DFT results

r2SCAN meta-GGA gives N_O in low-density a-InGaZnO4 (5.24 g/cm³) (at an O site originally bonded to Ga at 1.84 Å, Ga at 1.84 Å, Zn at 2.04 Å, Fermi level at the conduction band minimum, against ½N2 and ½O2) (remark: a learned potential made the glass; not checked against measurements, and a related check on crystals missed; one site in one model) an energy required to form the defect in charge state +1 of 5.22 eV and an energy required to form the defect in charge state -1 of 4.12 eV.